Calculated properties

[dielectric-dependent range-separated hybrid r2SCAN] lead atom replacing indium in a free-standing InSe monolayer: highest stable charge = 1 e, lowest stable charge = -1 e
[scalar-relativistic PBE0] isolated system of one neutral silicon atom and one neutral gallium atom, lowest state found, E(AB) − E(A) − E(B) (remark: not checked against measurements): interaction energy (1.8 Å apart) = 0.480 eV, interaction energy (2 Å apart) = -1.505 eV, interaction energy (2.2 Å apart) = -2.321 eV
[ωB97M-V//ωB97X-D3(BJ)] gas-phase dissociation Cu(acac)(NCMe)⁺ → Cu(acac) + MeCN⁺, NCMe: acetonitrile, acac: acetylacetonato (remark: not checked against measurements; the double hybrid and the other functionals disagree): dissociation energy at 0 K = 6.44 eV
[optB88-vdW//r2SCAN+rVV10] amorphous Si3N4 with 4.3×10¹⁴ cm⁻² NH2 and 4.3×10¹⁴ cm⁻² NH, reaction N-H* + Si3H8 → N-SiH(SiH3)2* + H2, 1.16 nm² supercell (remark: not checked against measurements; its edge-sharing tetrahedra may be unusually reactive; one patch of a glass that a learned potential made; the slab has a lower form): reaction energy (from the separated reactants to the adsorbed products) = -0.90 eV, reaction energy (from the separated reactants to the separated products) = -0.78 eV, desorption energy of the gaseous product = 0.12 eV
[r2SCAN+rVV10 with HSE06 band edges] 3R-MoS2, Al at an interstitial site (remark: a lower state may be missing): lowest stable charge = 0.00 e
[GGA-PBEsol] otherwise H-passivated (110) surface of Si, band of the antisymmetric Si-H stretch of SiH2 bonded to C and Si (one mode per cell) at the reacting site before the step SiH2CH3* → SiH* + CH4(g) (at two bonded surface atoms (Si-SiH2CH3 and Si-H)), cell area 1.3 nm² (remark: not checked against measurements; rough, from few k-points): infrared intensity (per cell, summed over both in-plane directions) = 160 km/mol
[HISS] substitutional F on the O site in amorphous In-Ga-O (In:Ga = 1:2), mean across sites (remark: a learned potential made the glass; not checked against measurements; some sites trap no further electrons; some of its traps are shallow in r2SCAN, and may ionise in a larger cell): transition level below conduction band (+1/-1) = -0.23 eV
[transition-state theory on ωB97M-V//r2SCAN+rVV10] amorphous SiO2 with 4.1 OH per nm², Mo(CO)6 adsorbed on a full inhibitor layer of butyltrihydroxysilane (bound by Si(nBu)(OH)3 + H* → SiC4H11O2* + H2O; 2.8 per nm²), less one molecule per cell,, 1.45 nm² cell (remark: not checked against measurements; one patch of a glass that a learned potential made; the slab has a lower form; with estimated vibrations): Arrhenius activation energy of molecular desorption (250 °C) = 0.75 eV, log10 of the rate constant of molecular desorption in s⁻¹ (150 °C) = 7.4, log10 of the rate constant of molecular desorption in s⁻¹ (250 °C) = 9.2, log10 of the rate constant of molecular desorption in s⁻¹ (350 °C) = 10.3
[B3LYP-D4/C-PCM] AlN model cluster Al(OH)2(H2O)-NHAl(OH)2(H2O) at the first transition state of its aluminum–nitrogen bond cleavage by NH3 in aqueous medium, 3 further explicit waters, etchant at 1 mol/L, a path on which the metal first binds the new group; at this point: Al-N forms: Al-N distance (bond to the leaving group) = 1.908 Å, magnitude of the imaginary frequency = 132 cm-1, Al-N distance (forming bond) = 3.146 Å, angle between the forming bond and the bond to the leaving group = 78 degrees
[HISS] interstitial hydrogen near the interfaces of a Hf0.5Zr0.5O2/SiO2 bilayer dielectric on Si(001), 0.3 Å into the amorphous SiO2 from interface 4, the lower (001) face of Si against SiO2, bonded to 1 O at charge +1, bonded to 1 Si at charge -1, Fermi level at the VBM of Si, against H2 molecules (remark: one site in one model; not checked against measurements): formation energy (charge +1) = 0.16 eV, formation energy (charge 0) = 1.75 eV
[LAK on r2SCAN geometries] underdense amorphous InGaZnO4 of density 5.53 g/cm³, O atom (bonded to 2 In and 1 Zn; 3.04 Å from the defect) (the higher in coupling of 2 such) at an O vacancy holding one H (charge +1; as H on metal; the missing O was bonded to 3 In and 1 Zn; nearest metals In at 1.8 Å, In at 2.5 Å, In at 2.8 Å, In at 2.9 Å and Zn at 3.0 Å) (remark: such values missed their lab check; a learned potential made the glass): quadrupole coupling C_Q of ¹⁷O = 5.32 MHz
[r2SCAN-D4//ωB97X-D3(BJ)] gas-phase dissociation SiCl(OMe) → Si(OMe) + Cl (remark: not checked against measurements): bond dissociation energy at 0 K = 4.63 eV